At the HSE06 hybrid DFT level, an As interstitial defect (As_i) in zinc-blende ZnS (space group F-43m) (remark: the guest may have taken a host atom's site) shows a closest arsenic–sulfur distance, charge state +3 of 2.26 Å and a closest arsenic–sulfur distance, charge state +2 of 2.28 Å.